* Ti4SiO [P2/m, monoclinic]: PBEsol ⟨dNN⟩ (Si site, 6-fold coordination) 2.786 Å
* Cu2ZnSiO4 [C2/m, monoclinic]: r2SCAN ⟨dNN⟩ (Si site, 6-fold coordination) 1.818 Å